- ordered Hf0.5Zr0.5O2 (Pc), Zr vacancy, polar orthorhombic phase, Hf and Zr in alternate (001) planes, charge -1, spin 1/2, about C1 symmetry, nucleus: Hf with 7 O at 2.06 to 2.38 Å, 3.23 Å from the atom with the most spin: r²SCAN on HSE06 geometries (remark: the state is in doubt; the isotropic part lacks core polarization) Hf-177 isotropic HFCC -6.37 MHz, axial part (A∥ − A_iso)/2 of the ¹⁷⁷Hf hyperfine tensor -0.15 MHz
- unsupported 6-cation-layer (001) slab cleaved from ferroelectric o-ZrO2 (Pca21), polar axis c, 1×2 cell, with 2 × (OH⁻ added on the positive face and H⁺ added on the negative face), doped with 1 Si for Zr per 53 Å² cell, dopants in the middle layers: PBEsol on r²SCAN+rVV10 geometries (remark: not checked against measurements; sensitive to the arrangement of H; its sign can depend on which middle layer the dopants took) E_vac offset change vs. undoped film (P+ face minus P− face) 0.87 eV
- NH2/NH-terminated amorphous Si3N4 (4.3 NH2/nm², 4.3 NH/nm²), reaction N-H* + Ru(C6H6)(chd) → N-Ru(C6H6)(chd·H)* (Ru(C6H6)(chd) = (benzene)(1,3-cyclohexadiene)ruthenium) at a full inhibitor layer of acetylacetone (enol) (bound by Hacac + NH2* → C5H7O2* + NH3; 3.4 per nm²), 1.16 nm² cell, gas at 10 Pa: transition-state theory on rev-vdW-DF2//r²SCAN+rVV10 (remark: not checked against measurements; from a constrained structure, not a true saddle; its edge-sharing tetrahedra may be unusually reactive; one patch of a glass that a learned potential made; the slab has a lower form; with estimated vibrations) decadic logarithm of the rate coefficient in s⁻¹ for reaction out of the adsorbed state at 250 °C -45.4
- dissociative electron attachment to gas-phase Ir(CO)2(NO) forming NO⁻ and Ir(CO)2: B2GP-PLYP-D3(BJ)//ωB97X-D3(BJ) (remark: not checked against measurements) thermodynamic threshold energy at 0 K 2.22 eV
- H adatom on Mo(110) precovered with 1.1 C6H6 per nm², 1.75 nm² cell: r²SCAN+rVV10//rev-vdW-DF2 (remark: the same calculation in rev-vdW-DF2 missed its lab check on clean surfaces) formation energy relative to H2(g) -0.83 eV
- a-HfO2 with an OH site density of 6.7 sites/nm², reaction O-H* + Ru(EtCp)(dmpd) → O-Ru(EtCp)* + Hdmpd (Ru(EtCp)(dmpd) = (2,4-dimethylpentadienyl)(ethylcyclopentadienyl)ruthenium), 1.19 nm² cell: ωB97M-V//r²SCAN+rVV10 (remark: not checked against measurements; one patch of a glass that a learned potential made) energy of the adsorbed products relative to the separated reactants -0.66 eV, reaction energy from the separated reactants to the separated products 0.34 eV, by-product desorption energy 1.00 eV
- ordered Sc0.125Al0.875N (Cm), P-on-Al substitution, an ordered alloy, on the 2a site with 4 N neighbours at a mean 1.91 Å, with the pure elements as reservoirs: HSE06 (remark: not checked against measurements) defect formation energy with E_F halfway between the VBM and CBM 2.93 eV, defect charge state q (E_F at midgap) 2 e, formation energy E_f of the defect with charge +2 for a Fermi level at the top of the valence band -2.44 eV, formation energy E_f of the defect with charge 0 for a Fermi level at the top of the valence band 5.03 eV, formation energy E_f of the defect with charge -1 for a Fermi level at the top of the valence band 9.44 eV, formation energy E_f of the defect with charge -2 for a Fermi level at the top of the valence band 13.86 eV
- clean Cu(111), reaction RuO4 → RuO3* + O* at a full inhibitor layer of hexafluoroacetylacetone (enol) (bound by Hhfac → C5HO2F6* + ½ H2; 2.7 per nm²), less one molecule per cell,, 1.48 nm² cell: r²SCAN+rVV10 (remark: not checked against measurements; an unconfirmed saddle; the inhibitors move aside, over an unknown barrier) saddle-point energy relative to the isolated reactants -3.07 eV, activation energy E_a referenced to the adsorbed state 0.69 eV, inhibitor-induced shift in transition-state energy (inhibited minus uninhibited surface, each at its best site) -0.26 eV
- CH4 adsorbate on Rh(111): detailed balance with unit sticking on r²SCAN+rVV10//rev-vdW-DF2 (remark: the same calculation in rev-vdW-DF2 missed its lab check on binding energies; the slab's lower magnetic state isn't used) log10 of the rate constant for desorption in s⁻¹ at 200 °C 10.6, log10 of the rate constant for desorption in s⁻¹ at 300 °C 10.8, log10 of the rate constant for desorption in s⁻¹ at 400 °C 10.9
- the gas-phase reaction Al(MeCp)I2 → AlHI2 + cyclo[C(CH2)CHCHCHCH]: transition-state theory on r²SCAN-D4//PBE0-D3(BJ) with Lindemann falloff (remark: the same calculation in ωB97M-V missed its lab check on main-group rates; the saddle lies below the separated products; a bond opens before this saddle, over an unknown barrier) log k upper limit (base 10, k in s⁻¹) at 300 °C and 100 Pa N2 -4.7
- elementary step CH3I* → CH3* + I* on the Si-terminated (210) surface of TiSi (cell with b < c < a): rev-vdW-DF2 (remark: this method missed its lab check) reaction barrier measured from the adsorbed reactant 0.72 eV, saddle-point energy with respect to the gaseous reactant -0.21 eV
- Nb(110) with a terrace F coverage of 0.8 nm⁻², etch step *Nb + *F → NbF(g) (the Nb is an adatom, and takes F from the terrace), 1.23 nm² cell: r²SCAN+rVV10 (remark: not checked against measurements; the open-shell product is less sure) ΔE to the separated products 5.36 eV, E_des of the gaseous product 4.89 eV, ΔE_des of the volatile product from its most stable adsorbed configuration located 5.07 eV